Computed values

Crystal, Symmetry, Method, Result
K2NaYBr6, P21/c, r²SCAN+rVV10, Bader volume averaged over K sites 21.9 Å3; Bader volume averaged over Na sites 9.4 Å3; Bader volume averaged over Y sites 14.6 Å3; Bader volume averaged over Br sites 41.9 Å3
ErAG (erbium aluminium garnet), -, DFT (r2SCAN), Bader volume averaged over Er sites 12.0 Å3; Bader volume averaged over Al sites 3.4 Å3; Bader volume averaged over O sites 13.3 Å3
Sr8Al7, P213, DFT (r2SCAN), Bader volume averaged over Sr sites 25.7 Å3; Bader volume averaged over Al sites 44.6 Å3
NiIr4Ga5, P4/mmm, DFT (r2SCAN), Bader volume averaged over Ni sites 12.0 Å3; Bader volume averaged over Ir sites 18.0 Å3; Bader volume averaged over Ga sites 10.2 Å3